Simulation summary

DFT (LDA) predicts that tetragonal NbRuAl$_{2}$ (P4/mmm) has a volume of 14.5 Å³ per atom. optB86b-vdW gives Ni2PtAl3 (Cmmm) a volume of 12.9 Å³ per atom.